formula, symmetry, case, method, result
Si (silicon), -, "cobalt interstitial adjacent to aluminum on a lattice site, charge 0, spin 1, about C3v symmetry, nucleus: Si with 4 Si at 2.34 to 2.39 Å and 1 Co at 2.47 Å, 2.47 Å from the atom with the most spin, mean of 3 alike", DD-PBE0 on HSE06 geometries, spin density integrated over the atom's Voronoi cell 0.023 electrons
3C-SiC, F-43m, "vacancy of C, 3C polytype, charge +1, spin 1/2, about Cs symmetry, nucleus: Si with 4 C at 1.88 to 1.89 Å, 3.03 Å from the atom with the most spin, mean of 4 alike", HSE06, spin density integrated over the atom's Voronoi cell 0.009 electrons; integrated s spin density inside the atomic PAW sphere 0.001 electrons; spin-up minus spin-down p occupation in the atom's PAW sphere 0.003 electrons; atomic d spin population ρ_d (PAW sphere) 0.002 electrons